Q: What does r²SCAN give for D019 Ti₃Sn [P6₃/mmc] ((0001) in-plane biaxial strain of +2%, no out-of-plane cell relaxation)?
A: The strain energy per atom is 11.44 meV atom⁻¹ and the mean biaxial stress (tension positive) is 5.378 GPa.

Q: What does r²SCAN give for SnGe₃Si₆ [Imm2] (shear strain of +0.75% between the [001] and [010] directions)?
A: The strain energy per atom is 0.264 meV atom⁻¹ and the shear stress τ is 0.514 GPa.

Q: What does PET-OMat-S+D3(BJ) (machine-learned potential) give for SrCaZnP₂ [Cmc2₁] ((001) in-plane biaxial strain of -3%, no out-of-plane cell relaxation)?
A: The strain energy per atom is 21.45 meV atom⁻¹ and the mean biaxial stress (tension positive) is -5.450 GPa.

Task: estimate the r2SCAN-L result for Pb₇SnSe₈ [Fm-3m] ((001) in-plane biaxial strain of +1%, no out-of-plane cell relaxation).
Answer: strain energy per atom 2.334 meV atom⁻¹ and mean biaxial stress (tension positive) 1.282 GPa

Task: estimate the Buckingham (force field) result for bronze-phase titanium dioxide (shear strain of +2.25% between the [001] and [010] directions).
Answer: strain energy per atom 0.673 meV atom⁻¹ and shear stress τ 0.806 GPa

Q: What does PET-MAD-S 1.6 (machine-learned potential) give for Pt₂NiSi₃ [R3m] ((11-20) in-plane biaxial strain of -3%)?
A: The strain energy per atom is 12.64 meV atom⁻¹ and the mean biaxial stress (tension positive) is -4.023 GPa.

Q: What does r²SCAN give for Lu3ScSb4 [Pm-3m] (-3% uniaxial strain along [111]) (remark: doubtful)?
A: The strain energy per atom is 4.115 meV atom⁻¹.

Task: estimate the SevenNet-0 (machine-learned potential) result for Rb₂NbBr₂I₄ [C2/m] (+0.5% uniaxial deformation along [100]).
Answer: strain energy per atom 0.021 meV atom⁻¹ and uniaxial stress σ (positive in tension) 0.032 GPa

Task: estimate the PBEsol result for LuCuO2 [R-3m] (-2.4% uniaxial strain along [1-100]).
Answer: strain energy per atom 4.430 meV atom⁻¹ and uniaxial stress σ (positive in tension) -3.725 GPa

Q: What does PET-OMat-S (machine-learned potential) give for HfTiIr₄Zn₂ [I-4m2] ((001) in-plane biaxial strain of +1.6%, no out-of-plane cell relaxation)?
A: The strain energy per atom is 10.24 meV atom⁻¹ and the mean biaxial stress (tension positive) is 6.524 GPa.

Task: estimate the PBEsol result for CrPt₄Ni₃ [I4/mmm] (-3.6% uniaxial deformation along [001]).
Answer: strain energy per atom 10.51 meV atom⁻¹ and uniaxial stress σ (positive in tension) -6.686 GPa

Task: estimate the PET-OMAD-S (machine-learned potential) result for Sn₂MgO₃ [Pmn2₁] ((001) in-plane biaxial strain of +2%, no out-of-plane cell relaxation).
Answer: strain energy per atom 3.304 meV atom⁻¹ and mean biaxial stress (tension positive) 1.291 GPa

Task: estimate the LDA result for In₃Ga₄AlAs₈ [Pm] ((010) in-plane biaxial strain of -1%).
Answer: strain energy per atom 2.017 meV atom⁻¹ and mean biaxial stress (tension positive) -1.319 GPa

Q: What does PBEsol give for Pb₆SSe₄Te [P3m1] ((0001) in-plane biaxial strain of +2.4%, no out-of-plane cell relaxation)?
A: The strain energy per atom is 11.40 meV atom⁻¹ and the mean biaxial stress (tension positive) is 2.554 GPa.

Q: What does r²SCAN give for PbTi₂SnO₆ [Amm2] (-1.5% uniaxial deformation along [100])?
A: The strain energy per atom is 1.098 meV atom⁻¹ and the uniaxial stress σ (positive in tension) is -1.840 GPa.

Q: What does PET-MAD-S 1.6 (machine-learned potential) give for BaAg₂GeSe₃S [Cm] ((010) in-plane biaxial strain of +1.5%, no out-of-plane cell relaxation)?
A: The strain energy per atom is 3.311 meV atom⁻¹ and the mean biaxial stress (tension positive) is 1.307 GPa.